Computed values

Within PBEsol on HSE06 geometries, Sn_Ti in anatase titanium dioxide (charge +1, spin 1/2, about C2v symmetry, nucleus: Ti with 6 O at 1.81 to 2.13 Å, 2.13 Å from the atom with the most spin, mean of 2 alike) is found to have an isotropic HFCC of titanium-47 of 2.33 MHz, a dipolar hyperfine constant T for ⁴⁷Ti (A∥ = a_iso + 2T) of -0.09 MHz, an e²qQ/h of ⁴⁷Ti of 24.5 MHz and an atomic spin population (Voronoi partitioning) of -0.018 electrons.